Simulation summary

Within r2SCAN, a neutral Ga<sub>P</sub> center (site 2 of 2) in InGa<sub>5</sub>P<sub>2</sub>As<sub>4</sub> in Pmm2 (24-atom cell, from the pure elements) is found to have a formation energy of 2.47 eV.
Within PET-OMat-S (machine-learned potential), Na<sub>4</sub>In<sub>3</sub>RhSe<sub>8</sub> in R-3m is found to have a bulk modulus of 40 GPa.
A neutral V<sub>O</sub> center (site 2 of 8) in CaLa<sub>3</sub>Fe<sub>4</sub>O<sub>12</sub> in Pm (40-atom cell) was studied in HSE06, where its density of states within about 0.4 eV of the Fermi level equals 0.008 states/eV per atom, its net spin moment of the cell equals 40 μB and its largest spin moment on one atom equals 4.163 μB.
Within EAM (force field), Ag<sub>7</sub>Cu<sub>3</sub> in P4mm is found to have an elastic constant C44 of 51.99 GPa, a Poisson's ratio (Hill average) of 0.370, a longitudinal speed of sound in a polycrystal of 3.930 km/s, a transverse speed of sound in a polycrystal of 1.785 km/s and an elastic Debye temperature of 239.0 K.
The (100) surface of HfTi2C in Cmmm (9.2 Å film) was studied in LDA, where its density of states within about 0.2 eV of the Fermi level equals 1.110 states/eV per atom.
Within HSE06, a neutral Cu-on-Au antisite (next to 8 Au and 2 Cu) in SrAu11Cu in P-1 (26-atom cell) (remark: doubtful) is found to have a density of states within about 0.4 eV of the Fermi level of 0.210 states/eV per atom.
A (11-20) slab of Ni<sub>2</sub>SnSb in P-6m2 (5.9 Å film) was studied in OFR2 (remark: doubtful: it includes the strain energy of another functional's geometry), where its surface energy equals 1.29 J/m².
Au<sub>6</sub>AgIn<sub>3</sub> in P2<sub>1</sub>/m was studied in rev-vdW-DF2, where its density of states within about 0.4 eV of the Fermi level equals 0.300 states/eV per atom.
A neutral Ta<sub>Ru</sub> center in Ta<sub>2</sub>RuAl<sub>3</sub> in P6<sub>3</sub>/mmc (36-atom cell) was studied in r²SCAN+D3(BJ)-ATM, where its density of states within about 0.4 eV of the Fermi level equals 0.600 states/eV per atom.
Within PBEsol+SOC, a (001) slab of HoAu<sub>2</sub> in I4/mmm (4.5 Å film) is found to have a surface energy of 1.20 J/m².
A neutral Ir<sub>Si</sub> center in BaIrRhSi<sub>2</sub> in I-4m2 (25-atom cell, from the pure elements) was studied in PBEsol, where its formation energy equals 2.53 eV.
La<sub>3</sub>IrPt in C2/m was studied in optB88-vdW, where its density of states within about 0.2 eV of the Fermi level equals 0.715 states/eV per atom.
Within rev-vdW-DF2, a Sb<sub>Bi</sub> center in Cs<sub>2</sub>Rb<sub>2</sub>HgBi<sub>2</sub> in R-3m (12.5% Sb) is found to have a computed widest gap near the Fermi level of 0.258 eV and a computed gap between filled and empty levels of 0.258 eV.
InBiSb in P6<sub>3</sub>/mmc was studied in PBEsol, where its formation energy equals 0.05 eV per atom.
Within r2SCAN, a Cu<sub>Ni</sub> center (site 2 of 3) in Ni<sub>6</sub>Sb in P4/mmm (1 in 24) is found to have a substitution energy of 0.06 eV.
Within PBEsol, a (0001) slab of MnPt<sub>3</sub> in P6<sub>3</sub>/mmc (6.8 Å film) is found to have a work function of 5.44 eV.